DFT results

Q: What does rev-vdW-DF2//r2SCAN+rVV10 give for the reaction O-H* + O-AlMe(OiPr)* → (O)2Al(OiPr)* + CH4 (later ligand exchange; following O-H* + AlMe2(OiPr) → O-AlMe(OiPr)* + CH4; the grafted Al is bonded to one O and one OH of the surface) on hydroxylated hexagonal La₂O₃(0001) with a surface OH concentration of 10.0 × 10¹⁴ cm⁻² (1.20 nm² surface cell) (remark: not checked against measurements; may be largely strain)?
A: The energy change of reaction, final state = separated products is -0.11 eV, the E_rxn, adsorbed final state, no desorption is -0.26 eV and the desorption energy of the gaseous product is 0.15 eV.

Q: What does r2SCAN meta-GGA give for an O atom (bonded to 1 In and 2 Zn; 3.88 Å from the defect) at an O vacancy holding two H (charge 0; as two H on metals; the missing O was bonded to 2 In and 1 Zn; nearest metals Zn at 2.0 Å, In at 2.1 Å, Zn at 2.9 Å, In at 3.1 Å and Zn at 3.4 Å) in amorphous mixed oxide of indium, gallium and zinc in the atomic proportions 2:1:2 (remark: not checked against measurements; a learned potential made the glass; includes a lasting rearrangement of the glass; with the core hole its sign may differ)?
A: The ΔEB(O 1s, initial state) with respect to the pristine-film O average is -0.62 eV and the initial-state O 1s core-level binding energy shift relative to the same atom in the defect-free structure is -0.12 eV.

Task: estimate the B2GP-PLYP-D3(BJ)//ωB97X-D3(BJ) result for Cl⁻ loss from gaseous SbCl₃(thf) upon electron attachment to leave SbCl₂(thf) (thf: tetrahydrofuran) (remark: not checked against measurements).
Answer: thermochemical threshold Eth(0 K) -0.10 eV

Task: estimate the HISS result for a pair made of iron at an interstitial site and germanium on a lattice site in Si (net spin moment: 3 μB for charge +1, 2 μB for charge 0) (remark: the pair isn't bound at some charges; such values missed their lab check).
Answer: vertical transition energy for radiative electron capture, initial charge state +1 0.12 eV, vertical photoionisation energy for electron release from charge state 0 0.36 eV, vertical emission energy for radiative hole capture at charge state 0 1.06 eV and vertical absorption energy for exciting a valence band electron to the defect at charge +1 1.30 eV

Q: What does rev-vdW-DF2 give for an ordered monolayer of the alkyne C14H26 (R-C≡CH → RCC* + ½ H2, R = dodecyl) on Ta(110) (clean surface) (surface density 4.35 molecules per nm², 1 in each cell) (remark: this kind of calculation missed its lab check; such tilts were far too large)?
A: The θ_tilt of the chains (vs surface normal) is 36 degrees.

Q: What does HSE06 hybrid DFT give for a Mo(110)/monoclinic HfO₂(010)/Mo(110) heterostructure with 5.6 added O atoms per nm² and Y replacing one Hf atom (N = 9.4×10¹³ cm⁻², m-HfO₂ site coordinated to 7 O, 10.5 Å from the electrode's outermost plane at interface 2) (remark: one site in one model)?
A: The q at EF of the electrode is -1 e, the number of electrons transferred from the defect to the electrode (Bader) is -0.39, the distance from the Y atom to its nearest bonded neighbour, O is 2.160 Å and the yttrium Bader charge is 2.26 e.

Q: What does rev-vdW-DF2 give for the band of the Al-N stretch of N bonded to Al, two C and Hf (mixed with the motion of the slab's own bonds; one mode per cell) at the reacting site after the step Hf(NMe2)4 → Hf(NMe2)3* + NMe2* on bare (111)-oriented Al (cell area 1.1 nm²) (remark: not checked against measurements; the product may have lower forms)?
A: The IR band intensity per simulation cell (electric field along the surface normal) is 0.6 km/mol.

Task: estimate the transition-state theory on r2SCAN+rVV10 result for the reaction Ga(CH3)3(g) → Ga(CH3)2* + CH3* (dissociative adsorption; Ga(CH3)2 goes to the Sb atom and CH3 to the In atom) at two bonded surface atoms (bare In and bare Sb) on bare InSb(110) surface (1.80 nm² surface cell) (remark: this method missed its lab check on barriers).
Answer: lg(r/s⁻¹) per free surface site, gas → TS, 1 Torr, 300 °C 2.6, lg(r/s⁻¹) per free surface site, gas → TS, 1 Torr, 400 °C 2.2, lg(r/s⁻¹) per free surface site, gas → TS, 1 Torr, 500 °C 1.9, log10 k (s⁻¹) for barrier crossing from the adsorbed state, 300 °C 9.7, log10 k (s⁻¹) for barrier crossing from the adsorbed state, 400 °C 10.0 and log10 k (s⁻¹) for barrier crossing from the adsorbed state, 500 °C 10.3